We ran PBEsol on a single Mo adatom on Ru(0001) with 0.25 ML Sb substituted into the top layer (remark: the added element's arrangement is assumed) and found that its distance to the nearest Ru atom (at its lowest site) is 2.31 Å, its height above the clean surface's outermost atom (at its lowest site) is 1.28 Å, its Bader charge (at its lowest site) is 0.44 e and its magnitude of its Hirshfeld spin moment (at its lowest site) is 0.00 μB.